Calculated properties

When the gas-phase dissociative electron attachment e⁻ + WCl4(OiPr)2 → WCl3(OiPr)2 + Cl⁻ is calculated with ωB97M-V//ωB97X-D3(BJ) (remark: not checked against measurements; far from the other functionals), the thermodynamic threshold energy at 0 K is -1.20 eV.
When the gas-phase dissociative ionization e⁻ + GaMe2(NMe2) → GaMe2 + NMe2⁺ (rearranged) + 2 e⁻ is calculated with r²SCAN-D4//ωB97X-D3(BJ) (remark: not checked against measurements), the thermodynamic threshold energy at 0 K is 9.17 eV.
We ran ωB97M-V//ωB97X-D3(BJ) on the gas-phase ion-pair formation e⁻ + W(O)Et4 → WEt4⁺ (rearranged) + O⁻ + e⁻ (remark: not checked against measurements) and found that its thermodynamic threshold energy at 0 K is 10.98 eV.
When the gas-phase ion-pair formation e⁻ + Cu(allyl)2 → Cu(allyl)⁺ + allyl⁻ + e⁻ is calculated with CCSD(T)//ωB97X-D3(BJ) (remark: not checked against measurements), the thermodynamic threshold energy at 0 K is 8.54 eV.
We ran CCSD(T)//ωB97X-D3(BJ) on the gas-phase dissociative electron attachment e⁻ + Htriaz → (CH3)2CHNNNH⁻ + iPr (parent molecule: 1,3-diisopropyltriazene) (remark: not checked against measurements) and found that its thermodynamic threshold energy at 0 K is 1.39 eV.
We ran r²SCAN-D4//ωB97X-D3(BJ) on the gas-phase ion-pair formation e⁻ + TeCl(NEt2) → Te(NEt2)⁺ + Cl⁻ + e⁻ (remark: not checked against measurements; a ground state's spin is unsure) and found that its thermodynamic threshold energy at 0 K is 6.37 eV.
We ran B2GP-PLYP-D3(BJ)//ωB97X-D3(BJ) on the gas-phase dissociative ionization e⁻ + P(NEtMe)2(OH) → P(NEtMe)(OH) + NEtMe⁺ (rearranged) + 2 e⁻ (remark: not checked against measurements) and found that its thermodynamic threshold energy at 0 K is 8.18 eV.
When the gas-phase ion-pair formation e⁻ + ZrCp(NMe2) → ZrCp⁺ + NMe2⁻ + e⁻ is calculated with CCSD(T)//ωB97X-D3(BJ) (remark: not checked against measurements), the thermodynamic threshold energy at 0 K is 8.93 eV.
When the gas-phase dissociative ionization e⁻ + HfCl3(OEt) → HfCl2(OEt)⁺ + Cl + 2 e⁻ is calculated with CCSD(T)//ωB97X-D3(BJ) (remark: not checked against measurements), the thermodynamic threshold energy at 0 K is 12.33 eV.
We ran r²SCAN-D4//ωB97X-D3(BJ) on the gas-phase dissociative electron attachment e⁻ + TeH(hmds) → Te(hmds) + H⁻ (hmds: bis(trimethylsilyl)amido) (remark: not checked against measurements) and found that its thermodynamic threshold energy at 0 K is 1.80 eV.
When the gas-phase dissociative ionization e⁻ + LaH(tBu)2 → LaH(tBu) + tBu⁺ + 2 e⁻ is calculated with PBE0-D3(BJ)//ωB97X-D3(BJ) (remark: not checked against measurements), the thermodynamic threshold energy at 0 K is 9.05 eV.
When the gas-phase dissociative ionization e⁻ + Co(CO)(NO)(NMe3) → Co(CO)(NMe3) + NO⁺ + 2 e⁻ is calculated with PBE0-D3(BJ)//ωB97X-D3(BJ) (remark: not checked against measurements), the thermodynamic threshold energy at 0 K is 11.44 eV.
We ran PBE0-D3(BJ)//ωB97X-D3(BJ) on the gas-phase ion-pair formation e⁻ + ScH(iPr)2 → Sc(iPr)2⁺ (rearranged) + H⁻ + e⁻ (remark: not checked against measurements) and found that its thermodynamic threshold energy at 0 K is 7.29 eV.
When the gas-phase dissociative ionization e⁻ + MnCp(CO)(N2) → Mn(CO)(N2) + Cp⁺ + 2 e⁻ is calculated with r²SCAN-D4//ωB97X-D3(BJ) (remark: not checked against measurements; a ground state's spin is unsure), the thermodynamic threshold energy at 0 K is 11.52 eV.
When the gas-phase dissociative ionization e⁻ + Hf(OMe)4(thf) → Hf(OMe)3(thf)⁺ + OCH3 + 2 e⁻ (thf: tetrahydrofuran) is calculated with B2GP-PLYP-D3(BJ)//ωB97X-D3(BJ) (remark: not checked against measurements), the thermodynamic threshold energy at 0 K is 8.94 eV.
We ran B2GP-PLYP-D3(BJ)//ωB97X-D3(BJ) on dissociative electron ionisation of an isolated ZrCl₃(NiPr₂) molecule into ZrCl₃⁺, neutral NiPr₂ and 2 outgoing electrons (remark: not checked against measurements) and found that its thermodynamic threshold energy at 0 K is 11.99 eV.
We ran PBE0-D3(BJ)//ωB97X-D3(BJ) on the gas-phase ion-pair formation e⁻ + Hdmap → CH3CH(CH2)OH⁻ + NMe2⁺ (rearranged) + e⁻ (parent molecule: 1-dimethylamino-2-propanol) (remark: not checked against measurements) and found that its thermodynamic threshold energy at 0 K is 8.68 eV.
When the gas-phase dissociative ionization e⁻ + MoO2H(iPr-amd) → MoO2H⁺ (rearranged) + iPr-amd + 2 e⁻ (iPr-amd: N,N'-diisopropylacetamidinato) is calculated with B2GP-PLYP-D3(BJ)//ωB97X-D3(BJ) (remark: not checked against measurements), the thermodynamic threshold energy at 0 K is 13.18 eV.
When the gas-phase dissociative electron attachment e⁻ + BMe2(CH2Ph) → BMe(CH2Ph)⁻ + CH3 is calculated with CCSD(T)//ωB97X-D3(BJ) (remark: not checked against measurements), the thermodynamic threshold energy at 0 K is 4.03 eV.
We ran PBE0-D3(BJ)//ωB97X-D3(BJ) on the gas-phase ion-pair formation e⁻ + LaCp2H → LaCp2⁺ + H⁻ + e⁻ (remark: not checked against measurements) and found that its thermodynamic threshold energy at 0 K is 6.79 eV.
When the gas-phase dissociative ionization e⁻ + HfCp(NMe2)3 → HfCp(NMe2)2 + NMe2⁺ (rearranged) + 2 e⁻ is calculated with PBE0-D3(BJ)//ωB97X-D3(BJ) (remark: not checked against measurements), the thermodynamic threshold energy at 0 K is 9.62 eV.
We ran CCSD(T)//ωB97X-D3(BJ) on the gas-phase dissociative electron attachment e⁻ + AlMe(NiPr2) → Al(NiPr2) + CH3⁻ (remark: not checked against measurements) and found that its thermodynamic threshold energy at 0 K is 1.56 eV.
We ran ωB97M-V//ωB97X-D3(BJ) on the gas-phase dissociative electron attachment e⁻ + BCl2(iPr-amd) → BCl(iPr-amd) + Cl⁻ (iPr-amd: N,N'-diisopropylacetamidinato) (remark: not checked against measurements) and found that its thermodynamic threshold energy at 0 K is 0.94 eV.
When the gas-phase ion-pair formation e⁻ + BMe2(NC4H8) → BMe(NC4H8)⁺ + CH3⁻ + e⁻ (ligand: pyrrolidino) is calculated with PBE0-D3(BJ)//ωB97X-D3(BJ) (remark: not checked against measurements), the thermodynamic threshold energy at 0 K is 9.89 eV.
When the gas-phase ion-pair formation e⁻ + PCl2(hmds) → PCl(hmds)⁺ + Cl⁻ + e⁻ (hmds: bis(trimethylsilyl)amido) is calculated with ωB97M-V//ωB97X-D3(BJ) (remark: not checked against measurements), the thermodynamic threshold energy at 0 K is 6.17 eV.
When TaCl₅⁻ formation through loss of neutral AsH₃ in DEA to gaseous TaCl₅(AsH₃) is calculated with CCSD(T)//ωB97X-D3(BJ) (remark: not checked against measurements), the thermodynamic threshold energy at 0 K is -2.11 eV.
When the gas-phase dissociative electron attachment e⁻ + ScCp2Br → ScCpBr + Cp⁻ is calculated with PBE0-D3(BJ)//ωB97X-D3(BJ) (remark: not checked against measurements), the thermodynamic threshold energy at 0 K is 2.34 eV.
We ran CCSD(T)//ωB97X-D3(BJ) on the gas-phase dissociative ionization e⁻ + CuCp(CO) → Cu(CO) + Cp⁺ + 2 e⁻ (remark: not checked against measurements) and found that its thermodynamic threshold energy at 0 K is 12.70 eV.
When the gas-phase dissociative ionization e⁻ + HfCl4(NCMe) → HfCl4 + MeCN⁺ + 2 e⁻ (NCMe: acetonitrile) is calculated with CCSD(T)//ωB97X-D3(BJ) (remark: not checked against measurements), the thermodynamic threshold energy at 0 K is 12.88 eV.
When the gas-phase ion-pair formation e⁻ + Sn(NMe2)2 → Sn(NMe2)⁻ + NMe2⁺ (rearranged) + e⁻ is calculated with B2GP-PLYP-D3(BJ)//ωB97X-D3(BJ) (remark: not checked against measurements), the thermodynamic threshold energy at 0 K is 7.72 eV.
We ran PBE0-D3(BJ)//ωB97X-D3(BJ) on the gas-phase dissociative ionization e⁻ + LaCl2(NiPr2) → LaCl2 + NiPr2⁺ (rearranged) + 2 e⁻ (remark: not checked against measurements) and found that its thermodynamic threshold energy at 0 K is 8.30 eV.
When dissociative electron ionisation of an isolated Fe(CO)₃(PF₃) molecule into Fe(CO)₃⁺, neutral PF₃ and 2 outgoing electrons is calculated with ωB97M-V//ωB97X-D3(BJ) (remark: not checked against measurements; far from the other functionals; a ground state's spin is unsure), the thermodynamic threshold energy at 0 K is 7.91 eV.